1. 4H-SiC in P63mc, K on Si's site, 4H polytype, quasi-cubic (k) Si site, charge +1, 2 unpaired electrons, no free-carrier scattering, 1e20 defects/cm³: HSE06 (partly with r²SCAN force constants) + T-matrix and Boltzmann transport (remark: the same calculation in r2SCAN missed its lab check on dopants that give free carriers; the defect's scattering is probably a little low; leaves out scattering by the defect's spin or reorientation; from a small supercell, whose images affect the defect strongly) in-plane (⊥ c) lattice thermal conductivity at 300 K 176 W/(m K), lattice thermal conductivity along the c axis at 300 K 154 W/(m K)
2. glassy Ga2O3, O atom (neighbours Ga at 1.91 Å (which has 5 O), Ga at 1.92 Å (4 O), Ga at 1.96 Å (4 O); 2.16 Å from the defect) at an O vacancy (charge +2; the missing O was bonded to 3 Ga; nearest metals Ga at 1.9 Å, Ga at 2.4 Å, Ga at 2.7 Å, Ga at 3.0 Å and Ga at 3.2 Å), broadened by 1 eV, energy scale aligned to the experimental peak of ZnO: LAK with a full core hole on r²SCAN geometries (remark: such values missed their lab check; a learned potential made the glass) leading-edge position of the O K-edge XAS at σ_abs = 0.25 Mb 532.73 eV, absorption-weighted mean photon energy ⟨E⟩ at the O K edge from 528 to 548 eV 538.45 eV, energy position of peak 1 of 3 in the O K-edge X-ray absorption near-edge structure 534.1 eV, photon energy of O K-edge absorption peak 2 of 3 537.5 eV, E_peak (O K-edge absorption, peak 3 of 3) 541.7 eV
3. monoclinic HfO2, Ti-Ba pair (Ti_Hf–Ba_Hf), charge -3, spin 1/2, about C1 symmetry, nucleus: Ba with 8 O at 2.39 to 3.37 Å, part of the defect, 3.64 Å from the atom with the most spin: PBEsol on HSE06 geometries Ba-137 NQCC 96.8 MHz, Voronoi atomic spin population ρ 0.000 electrons
4. aqueous cleavage of the Si-O bond of Si(OH)3-OAs(OH)2 (a cluster model of arsenic-doped oxide) by H3PO4 with H3O⁺, 3 additional explicit water molecules, 1 M preassociated etchant, associative pathway: ωB97M-V/C-PCM//B3LYP-D4 (remark: this method missed its lab check) activation free energy at 25 °C (largest rise from the reactants or any earlier minimum) 69.3 kJ/mol, base-10 logarithm of the per-bond Eyring rate in s⁻¹ at 25 °C and a pre-associated etchant concentration of 1 mol L⁻¹ 0.7
5. monoclinic ZrO2 in P2_1/c, vacancy-Nb pair (V_O–Nb_Zr), charge +2, spin 1/2, on the O site with 3 Zr at a mean 2.09 Å, about C1 symmetry, nucleus: O with 1 Nb at 2.12 Å and 3 Zr at 2.16 to 2.30 Å, 2.12 Å from the atom with the most spin: DD-PBE0 on HSE06 geometries a_iso(¹⁷O) -10.1 MHz, ¹⁷O dipolar hyperfine coupling T (A∥ = a_iso + 2T) -4.24 MHz, ¹⁷O quadrupolar coupling constant C_Q -0.59 MHz, Voronoi atomic spin population ρ 0.028 electrons
6. near-interface V_O–H defect in the a-SiO2/β-Ga2O3(-201) stack, depth 1.0 Å in β-Ga2O3 (from interface 1): DFT-HSE06 (remark: one site in one model; the passivant doesn't stay bonded at the defect; its depth differs with its charge; not checked against measurements) energy required to remove the H atom to a free neutral atom at fixed defect charge +2 1.18 eV
7. amorphous In-Ga-Zn oxide (In:Ga:Zn = 1:1:2), Ga atom (neighbours O at 1.83, 1.84 and 1.85 Å; H at 1.63 Å; nearest metal Ga at 3.07 Å; 1.63 Å from the defect) at an O vacancy holding one H (charge +1; as H on metal; the missing O was bonded to 1 In, 1 Ga and 2 Zn; nearest metals Ga at 1.8 Å, Zn at 2.2 Å, In at 2.5 Å, Zn at 2.9 Å and Ga at 3.2 Å): r²SCAN ΔSCF (remark: not checked against measurements; a learned potential made the glass; without the cell's charged background, about 0.2 eV higher per unit of positive charge) Ga 2p XPS binding energy shift vs. the mean over Ga atoms in the defect-free film 0.20 eV
8. subsurface interstitial F under the Sc-terminated ScSi(010) surface, axes c < a < b, 1.7 F atoms/nm², most stable site 2.15 to 4.3 Å deep: r²SCAN+rVV10 on rescaled rev-vdW-DF2 geometries (remark: the same calculation in rev-vdW-DF2 missed its lab check on pure metals) fluorine incorporation energy for μ_F = E(HF) − ½ E(H2) (gas-phase references, negative if exothermic) -0.84 eV, energy difference ΔE with respect to F at the surface adsorption site 1.61 eV
9. α-AlF3(01-12) with one added AlF3 unit, ligand transfer F* + GeCl4 → Cl* + GeFCl3, which hands Cl to the added Al atom (originally bonded to 5 F), 1.92 nm² cell: transition-state theory on rev-vdW-DF2//r²SCAN+rVV10 (remark: r2SCAN+rVV10 missed its lab check on barriers; a higher saddle may lie on the way; a lower path may exist; the barrier may be largely the molecule's release from another site; the products lie above the transition state) log10 r (r in s⁻¹ per free site) from the gas phase at 1 Torr, 150 °C -6.8, log10 r (r in s⁻¹ per free site) from the gas phase at 1 Torr, 250 °C -5.1, log10 r (r in s⁻¹ per free site) from the gas phase at 1 Torr, 350 °C -3.9, log10 k_ads→TS (s⁻¹) at 150 °C, adsorbed state as reactant -0.8, log10 k_ads→TS (s⁻¹) at 250 °C, adsorbed state as reactant 1.9, log10 k_ads→TS (s⁻¹) at 350 °C, adsorbed state as reactant 3.8
10. 3C-GaP, Te-Si pair (Te_P–Si_Ga), charge +1, spin 1/2, about C3v symmetry, nucleus: Te with 3 Ga at 2.64 Å and 1 Si at 2.87 Å, part of the defect, 2.87 Å from the atom with the most spin: PBEsol on HSE06 geometries (remark: this charge is never the stable one; the isotropic part lacks core polarization; in a test radical the isotropic part was over 25% off the all-electron value) ¹²⁵Te isotropic hyperfine coupling constant A_iso -1126 MHz, anisotropic ¹²⁵Te hyperfine constant b (A∥ = a + 2b) -20.9 MHz
11. zincblende Si0.5Ge0.5 in F-43m, vacancy-Sb pair (V_Si–Sb_Si), alloy with ordered site occupancy, spin-only moment 0 μ_B at charge state +1, 1 μ_B at charge state 0: DFT-r2SCAN (remark: the same atoms are lower as another defect; the spin is unsure; from an extrapolated curve; such barriers missed their lab check, and real ones can be far lower) classical thermal barrier for hole capture from the 1D configuration-coordinate model, starting charge state 0 0.01 eV
12. MgO in Fm-3m, Ga on Mg's site, charge 0, spin 1/2, about Oh symmetry: PBEsol on HSE06 geometries (remark: this charge is never the stable one) net unpaired spin on all gallium atoms combined 0.31 electrons, net unpaired spin on all magnesium atoms combined 0.17 electrons, net unpaired spin on all oxygen atoms combined 0.53 electrons
13. diamond (C), interstitial Ar, charge q = 0, n_def = 1×10²⁰ cm⁻³: HSE06 (partly with r²SCAN force constants) + T-matrix and Boltzmann transport (remark: the same calculation in r2SCAN missed its lab check; from a small supercell, whose images affect the defect strongly) lattice thermal conductivity κ_L at 300 K for a boundary mean free path of 20 nm 60.9 W/(m K), lattice thermal conductivity κ_L at 300 K for a boundary mean free path of 100 nm 156 W/(m K), lattice thermal conductivity κ_L at 300 K for a boundary mean free path of 1000 nm 299 W/(m K)
14. h-BN in P63/mmc, Mg on B's site next to N on B's site, at the measured lattice, charge 0, spin 1/2, about C1 symmetry, nucleus: N with 1 N at 1.31 Å, 1 B at 1.44 Å and 1 Mg at 1.94 Å, 1.31 Å from the atom with the most spin: DFT-HSE06 smallest-magnitude principal value of the ¹⁴N hyperfine tensor -4.35 MHz, ¹⁴N A-tensor eigenvalue of intermediate magnitude -5.19 MHz, A(¹⁴N) principal value (largest in magnitude) 29.0 MHz, core polarisation term of the ¹⁴N isotropic HFCC -10.0 MHz
15. GaSb-I, Sb-on-Ga antisite, overall spin moment 0 μB when the defect charge is +2, 1 μB when it is +1: HISS + one-dimensional multiphonon theory with HSE06 coupling (remark: other routes probably dominate; depends on where the coupling is taken; such values missed their lab check badly, and real capture can be far faster) direct multiphonon-emission cross section for valence-band hole capture at 300 K, q = +1 4e-23 cm²
16. atomic N adsorbed on Mo(110) precovered with 1.1 PhMe per nm², 1.75 nm² cell: optB88-vdW//rev-vdW-DF2 (remark: the same calculation in rev-vdW-DF2 missed its lab check on clean surfaces) E_form using NH3 gas and H2 gas as references -1.05 eV
17. the aqueous cleavage of the Si-N bond of Si(NH2)F2-N(SiH3)2 (a cluster model of silicon nitride) by two HF, 3 further explicit waters, etchant at 1 mol/L, its parts already together, associative path: r²SCAN-D4/SMD//B3LYP-D4 (remark: this method missed its lab check; no saddle was found, so a constrained structure stands in for it) free energy of the Si–F bond-forming transition state TS1 relative to the isolated reactants at 25 °C 32.9 kJ/mol
18. amorphous ternary oxide containing indium and gallium in a mole ratio of 1 to 5, Ga atom (bonded to 4 O at 1.82 to 1.90 Å), quenched, defect-free, sample ID 3: DFT-r2SCAN (remark: such values missed their lab check; a learned potential made the glass) C_Q (e²qQ/h) of ⁷¹Ga 10.8 MHz, EFG asymmetry parameter η 0.87
19. hexagonal La2O3 in P-3m1, La-site Co, charge -2, spin 1, about C1 symmetry, nucleus: O with 1 Co at 2.29 Å and 5 La at 2.54 to 2.84 Å, 2.29 Å from the atom with the most spin: DFT-HSE06 integrated p spin density inside the atomic PAW sphere 0.026 electrons
20. pristine Ir(111) slab, band of the umbrella of CH3 bonded to C (one mode per cell) at the reacting site after the step Ru(EtCp)2 → C14H17Ru* + H* (Ru(EtCp)2 dissociates at a C-H bond of an ethyl's CH3), 1.0 nm² per periodic cell: DFT-PBEsol (remark: not checked against measurements; the product may have lower forms) infrared intensity I_⊥ (per cell, field perpendicular to the surface plane) 0.0 km/mol
21. α-cristobalite SiO2(101) with 4.9 single silanols per nm², band of the O-H stretch of weakly hydrogen-bonded OH bonded to Hf and Si (one mode per cell) at the reacting site after the step B-O-H* + HfCl4 → B-O-HfCl3* + HCl (earlier: BCl3 binds at O-H and loses Cl as HCl, then H2O replaces the grafted group's Cl with OH, releasing HCl (twice)), 1.6 nm² cell: r²SCAN+rVV10 (remark: not checked against measurements; the product may have lower forms) infrared intensity I_⊥ (per cell, field perpendicular to the surface plane) 44 km/mol
22. 4-atom zinc cluster supported on the bare (10-10) surface of wurtzite ZnO, adsorbed without reacting with the surface: rev-vdW-DF2 (remark: the same calculation in r2SCAN+rVV10 missed its lab check; the flat form isn't level) total energy difference, heaped or upright configuration minus flat-lying configuration -0.22 eV
23. a-InGaZnO (In:Ga:Zn = 3:1:2), O atom (of a hydroxyl; neighbours Zn at 2.08 Å (which has 5 O), In at 2.16 Å (6 O); H at 0.976 Å; 0.98 Å from the defect) at interstitial H (charge +1; as a hydroxyl; nearest metals In at 2.4 Å, In at 2.4 Å, Ga at 2.4 Å, Zn at 2.6 Å and Zn at 3.2 Å): LAK ΔSCF on r²SCAN geometries (remark: a learned potential made the glass; without the cell's charged background, about 0.2 eV higher per unit of positive charge) O 1s XPS binding energy shift vs. the mean over O atoms in the defect-free film 1.15 eV
24. Ge(110) covered by 1 ML F (one per top Ge atom), etch step (*Ge)(*GeF)2GeF + F(g) → (*Ge)(*GeF)GeF2 + *GeF• (F• breaking the Ge-Ge chain bond), 1.36 nm² slab cell: r²SCAN+rVV10 bond length of the newly formed Ge–F bond in the product state 1.82 Å